Crystal & Symmetry & System & Theory & Result \\
\hline
In2Rh3Hf & #65 & - & r2SCAN & ρ 11.88 g/cc; mean nearest-neighbour (NN) spacing 2.757 Å; length of lattice vector a 4.447 Å; lattice parameter b 13.32 Å; unit-cell edge length c 6.766 Å; mean nearest-neighbour (NN) distance of hafnium for a coordination number of 8 2.750 Å \\
tetragonal perovskite NbSrO3 & #140 & (1 0 0) surface plane, t_film = 11.3 Å & PBEsol & surface energy per unit area 1.38 J m-2 \\